First-principles data

We ran PBE on Ni3ZnN in Pm-3m and found that its modulus of rigidity is 69 GPa and its Young's modulus E is 186 GPa. We ran r2SCAN on NaO2 in Pnnm and found that its modulus of rigidity is 11.3 GPa and its Young's modulus E is 31 GPa. We ran r2SCAN on NpON in No. 129 and found that its modulus of rigidity is 76 GPa and its Young's modulus E is 205 GPa. When K₂PtIrTe₄ in No. 164 is calculated with r2SCAN, the modulus of rigidity is 26 GPa and the Young's modulus E is 65 GPa. When GdYB₄C₄ in No. 97 is calculated with r2SCAN, the modulus of rigidity is 125 GPa and the Young's modulus E is 305 GPa. When Lu₂ZnGeO₆ in No. 14 is calculated with r2SCAN, the modulus of rigidity is 83 GPa and the Young's modulus E is 218 GPa. We ran r2SCAN+rVV10 on Rb₂CdO₂ in No. 60 and found that its modulus of rigidity is 14 GPa and its Young's modulus E is 38 GPa. When Hf₄Ta₅C₅N₄ in No. 139 is calculated with r2SCAN, the modulus of rigidity is 198 GPa and the Young's modulus E is 488 GPa. We ran r2SCAN on YNiPt in No. 194 and found that its modulus of rigidity is 37 GPa and its Young's modulus E is 100 GPa. When Ca₂Ni₄SiP₃ in No. 99 is calculated with r2SCAN, the modulus of rigidity is 77 GPa and the Young's modulus E is 191 GPa. We ran r2SCAN on LaPdPb in P-62m and found that its modulus of rigidity is 35 GPa and its Young's modulus E is 93 GPa. When Li₂Ag₇Al₃ in No. 139 is calculated with r2SCAN, the modulus of rigidity is 30 GPa and the Young's modulus E is 81 GPa.